Calculated properties

PmBi2 in Pnma, (112) surface by r²SCAN => WF 3.8 eV
Sc4Al2O9 in P21/c by r²SCAN => net spin moment 0.0 μ_B/atom
BaPtSb in P-6m2 by r2SCAN+rVV10 => net spin moment 0.0 μ_B/atom
Cu2GeTeS2(100) surface in Cc by r²SCAN => surface energy 0.4 J/m²